{"compound": "TaMoCo4ZnGa", "space_group": "P4/mmm", "method": "r2SCAN meta-GGA", "density [g/cm³]": 10.65, "cohesive energy [eV/atom]": 4.77, "states at Fermi level [per eV per atom]": 0.198}